Computed values

Task: estimate the r²SCAN result for a V(Rb)^0 center in RbAlSbH in R3m, rhombohedral (32-atom supercell, referenced to the pure elements).
Answer: formation energy 2.56 eV

Q: What does SCAN give for a V(Ga)^0 center (site 2 of 3) in ordered In0.5Ga0.5P0.5As0.5 in Pm, monoclinic (24-atom supercell, referenced to the pure elements) (remark: doubtful: it includes the strain energy of another functional's geometry)?
A: The formation energy is 3.34 eV.

Q: What does r2SCAN0 give for a Nb(Cu) center in tetragonal spinel GeCu2O4 (1 in every 8 substituted) (remark: doubtful)?
A: The calculated widest gap near the Fermi level is 2.162 eV.

Q: What does GGA-PBEsol give for the Rh3Ni(111) surface in Pm-3m, cubic (6.4 Å slab)?
A: The surface energy is 2.24 J/m².